Compound; Symmetry; Method; Remark; Lattice constant a [Å]; Lattice constant c [Å]
VCr2AlO6; R3, No. 146; DFT-PBE; not the ground state; 4.984; 13.56